{"compound": "otherwise H-covered Si(001)-2×1", "system": "band of the Si-Ge stretch of GeH3 bonded to Si (mixed with the motion of the slab's own bonds; one mode per cell) at the reacting site after the step Ge2H6(g) → GeH3* + GeH3* (at the two atoms of one dimer (bare Si and bare Sn)), 2.4 nm² cell", "method": "r²SCAN+rVV10", "remark": "the product may have lower forms", "d_avg of the bonds involved in the stretching mode [Å]": 2.378, "bond-projected interatomic force constant in Cartesian coordinates [eV/Å²]": 8.5}
{"compound": "α-cristobalite SiO2(101) surface with 4.9 single silanol groups per nm²", "system": "band of the Si-O stretch of OH bonded to Si (mixed with the bend of OH bonded to Si; motion of the slab's own bonds; the lower in wavenumber of 2 such; 2 modes per cell) at the reacting site after the step Ru(chd)(CO)3 → Ru(chd)(CO)2* + CO (chd = 1,3-cyclohexadiene), 1.6 nm² per periodic cell", "method": "r²SCAN+rVV10", "remark": "the product may have lower forms", "d_avg of the bonds involved in the stretching mode [Å]": 1.628, "bond-projected interatomic force constant in Cartesian coordinates [eV/Å²]": 26.6, "relative weight of the specified vibration in the band [%]": 53}
{"compound": "clean 2×1-reconstructed Si0.75Ge0.25(001) surface", "system": "band of the Si-H stretch of SiH bonded to three Si (one mode per cell) at the reacting site after the step AsH3(g) → AsH2* + H* (at the two atoms of one dimer (bare Si and bare Si)), 2.4 nm² per periodic cell", "method": "r²SCAN+rVV10", "remark": "the product may have lower forms", "d_avg of the bonds involved in the stretching mode [Å]": 1.492, "bond-projected interatomic force constant in Cartesian coordinates [eV/Å²]": 16.2}
{"compound": "amorphous InGaZnO4 surface model (OH coverage = 6.9 nm⁻²)", "system": "band of the symmetric C-H stretch of CH3 bonded to C (3 modes per cell) at the reacting site after the step O-H* + Si(OEt)4 → O-Si(OEt)3* + EtOH, 1.2 nm² per periodic cell", "method": "rev-vdW-DF2", "remark": "one small patch, and a learned potential made the glass; the product may have lower forms", "d_avg of the bonds involved in the stretching mode [Å]": 1.103}
{"compound": "hydroxylated α-Al2O3(0001) with a bridging OH density of 15.3 nm⁻²", "system": "band of the Al-O stretch of OH bonded to two Al and Hf (mixed with the Al-O stretch of OH bonded to two Al; one mode per cell) at the reacting site after the step O-H* + O-Hf(OH)3* → (O)2Hf(OH)2* + H2O (earlier: HfCl4 binds at O-H and loses Cl as HCl, then H2O replaces the grafted group's Cl with OH, releasing HCl (three times)), 1.4 nm² per periodic cell", "method": "rev-vdW-DF2", "remark": "the product may have lower forms", "d_avg of the bonds involved in the stretching mode [Å]": 1.847}
{"compound": "hydroxylated m-HfO2(-111) with 2.3 terminal and 2.3 bridging OH groups per nm²", "system": "band of the Si-O stretch of O bonded to three Hf and Si (one mode per cell) at the reacting site after the step O-H* + SiCl4 → O-SiCl3* + HCl, 1.3 nm² per periodic cell", "method": "r²SCAN+rVV10", "remark": "the product may have lower forms", "d_avg of the bonds involved in the stretching mode [Å]": 1.810, "bond-projected interatomic force constant in Cartesian coordinates [eV/Å²]": 5.0, "relative weight of the specified vibration in the band [%]": 55}
{"compound": "TiN(111) with a full layer of O on the sites of the next N layer and H on one O in three", "system": "band of the symmetric Ti-O stretch of O bonded to three Ti (the lower in wavenumber of 2 such; 7 modes per cell), 0.9 nm² per periodic cell", "method": "r²SCAN+rVV10", "remark": "an idealized termination", "d_avg of the bonds involved in the stretching mode [Å]": 1.970, "bond-projected interatomic force constant in Cartesian coordinates [eV/Å²]": 4.7}
{"compound": "amorphous Si3N4 with 4.3 NH2 and 4.3 NH per nm²", "system": "band of the symmetric N-C stretch of CH3 bonded to N (mixed with the rock of CH3 bonded to N; the higher in wavenumber of 2 such; 2 modes per cell) at the reacting site after the step N-H* + Hf(NMe2)4 → N-Hf(NMe2)3* + HNMe2, 1.2 nm² cell", "method": "PBEsol", "remark": "one small patch, and a learned potential made the glass; the product may have lower forms", "d_avg of the bonds involved in the stretching mode [Å]": 1.444}